tetragonal HgReO3 (P4mm)
functional: r2SCAN+rVV10
mass per unit volume: 9.35 g/cm^3
E_compound − E_competing phases: 85 meV atom⁻¹
cohesion energy: 4.79 eV atom⁻¹
density of states at the Fermi energy: 0.21 per eV per atom

cubic CsK2As (Fm-3m)
functional: diffusion Monte Carlo on cohesion (with LDA's fixed nodes, against r2SCAN)
DMC correction to the cohesive energy: 0.08 eV atom⁻¹

orthorhombic LiGdHfO4 (Pnnm)
functional: r2SCAN+rVV10
remark: the magnetic order is undecided
highest magnetic moment on any atom: 6.84 μB
magnetization: 0.00 T
energy of the lowest non-ferromagnetic order relative to the ferromagnetic state: 0.0 meV per magnetic atom

Tl2W2O7 (P21/c)
functional: DFT-r2SCAN
mass per unit volume: 8.72 g/cm^3
E_compound − E_competing phases: -26 meV atom⁻¹
cohesion energy: 5.62 eV atom⁻¹

Zn3InSi (I4mm)
functional: DFT-r2SCAN
mass per unit volume: 6.38 g/cm^3
E_compound − E_competing phases: 126 meV atom⁻¹
cohesion energy: 2.17 eV atom⁻¹
density of states at the Fermi energy: 0.27 per eV per atom

orthorhombic PaMn3Ni2 (Amm2)
functional: DFT-r2SCAN
total magnetic moment per atom: 0.00 Bohr magnetons per atom

hexagonal ordered K0.5Li0.5O (P63/mmc)
functional: DFT-r2SCAN
computed band gap: 2.17 eV

triclinic Ba2MgAlN3 (P-1)
functional: DFT-r2SCAN
total magnetic moment per atom: 0.00 Bohr magnetons per atom

triclinic RuSi3 (P-1)
functional: DFT-r2SCAN
total magnetic moment per atom: 0.00 Bohr magnetons per atom

orthorhombic Rh2Sn6Ge (Pcca)
functional: DFT-r2SCAN
formation enthalpy: -0.20 eV atom⁻¹

cubic chromium selenide bromide (F-43m), transition: Néel
functional: r2SCAN+rVV10 fit to orders
mean-field T_N from exchange constants fitted to magnetic orderings: 352 K
Curie-Weiss temperature from energy mapping: 326 K
spin-wave bandwidth (total-energy mapping method): 83 meV

orthorhombic Co4Sn5 (Pnma)
functional: DFT-r2SCAN
total magnetic moment per atom: 0.00 Bohr magnetons per atom